Computed values

formula; space group; system; functional; remark; result
ScNiP; Pnma; partner: Mg(0001), face: (0 0 1); r2SCAN+rVV10; -; "DFT (r2SCAN+rVV10) work of adhesion to the magnesium (0001) surface 2.23 J m-2; Wad/W_coh with Mg(0001) (r²SCAN+rVV10) 1.573"
fcc copper(110)/monoclinic niobium ditelluride (20-1) stack, lattice match 2; -; -; r2SCAN+rVV10; -; "work of separation 1.34 J m-2; minimum distance across the interface d_min 2.55 Å; contact potential difference Φ(Cu) − Φ(NbTe2) -0.500 eV"
germanium–Al0.375Ga0.625As heterointerface, coherently strained to (110)-oriented Ge; -; -; HSE06 with spin–orbit coupling; -; "valence band lineup (Ge measured from Al0.375Ga0.625As) 0.839 eV; calculated bandgap of Ge 0.716 eV; calculated bandgap of Al0.375Ga0.625As 1.81 eV"
monoclinic Pt3Si(110)/hexagonal gallium nitride (10-10) stack; -; -; r2SCAN+rVV10; this method failed a lab check: work of separation; work of separation 2.46 J m-2
HfZrN2; P4/mmm; -; r2SCAN; -; weight gain in the first step of aluminum uptake 27.2 %
tetragonal AlInP2(001) [zincblende (100)]/rock-salt nickel oxide (100) heterojunction; -; -; r2SCAN+rVV10 with HSE06 band edges; -; "valence band lineup (AlInP2 measured from NiO) 0.817 eV; conduction band lineup (AlInP2 measured from NiO) -1.62 eV"
Hg0.6875Mg0.3125Te/MgTe on Hg0.625Zn0.375Te(001); -; -; HSE06 with spin–orbit coupling; -; "conduction band lineup (MgTe measured from Hg0.6875Mg0.3125Te) 1.62 eV; valence band lineup (Hg0.6875Mg0.3125Te measured from MgTe) 0.884 eV; calculated bandgap of Hg0.6875Mg0.3125Te 0.518 eV; calculated bandgap of MgTe 3.02 eV"
hexagonal palladium monotelluride (10-10)/rhombohedral nickel(II) sulfide (11-20) stack; -; -; r2SCAN+rVV10; -; "work of separation 0.966 J m-2; minimum distance across the interface d_min 2.52 Å; contact potential difference Φ(PdTe) − Φ(NiS) -0.733 eV"